Within PET-OMAD-S (machine-learned potential), Ga2Sr5 (C2/c) is found to have a cell volume per atom of 38.7 Å^3/atom. Zr4Mo4Si3Ge (Pm) was studied in r2SCAN, where its cell volume per atom equals 17.0 Å^3/atom. Be4SO3 (Imma) was studied in HSE06, where its cell volume per atom equals 8.9 Å^3/atom. Ga2Co2Ge (P-3m1) was studied in PBEsol, where its cell volume per atom equals 13.2 Å^3/atom. MnFe2 (P-3m1) was studied in HSE06 (remark: doubtful), where its cell volume per atom equals 13.8 Å^3/atom. CuCrBa4F12 (C2/m) was studied in HSE06, where its cell volume per atom equals 16.2 Å^3/atom. ZrHf3N (Pm-3m) was studied in HISS, where its cell volume per atom equals 18.4 Å^3/atom. ZnMnCr2F8 (C2/m) was studied in r2SCAN (remark: not the ground state), where its cell volume per atom equals 12.6 Å^3/atom. LiTaCoAl (F-43m) was studied in PET-OMat-S+D3(BJ) (machine-learned potential), where its cell volume per atom equals 12.7 Å^3/atom. ZnCuMo2O8 (P-1) was studied in MACE-MPA-0 (machine-learned potential), where its cell volume per atom equals 12.4 Å^3/atom. Within r2SCAN+D4, InZnNO (Pmc21) is found to have a cell volume per atom of 13.5 Å^3/atom. YLa7O12 (Pm) was studied in MACE-MPA-0 (machine-learned potential), where its cell volume per atom equals 15.7 Å^3/atom.